Simulation summary

PBEsol (partly with r²SCAN force constants) + T-matrix and Boltzmann transport predicts that Br on C's site in 3C-SiC (space group F-43m) (charge +3, no free-carrier scattering, 1e20 defects/cm³) (remark: the same calculation in r2SCAN missed its lab check on dopants that give free carriers; the defect's scattering is probably a little low; from a small supercell, whose images affect the defect strongly) has an average inverse relaxation time for phonon-defect scattering at 2 THz of 0.76 ns⁻¹, an average inverse relaxation time for phonon-defect scattering at 3 THz of 7.3 ns⁻¹, an average inverse relaxation time for phonon-defect scattering at 4 THz of 110 ns⁻¹, an average inverse relaxation time for phonon-defect scattering at 6 THz of 120 ns⁻¹, an average inverse relaxation time for phonon-defect scattering at 8 THz of 130 ns⁻¹ and an average inverse relaxation time for phonon-defect scattering at 12 THz of 89 ns⁻¹.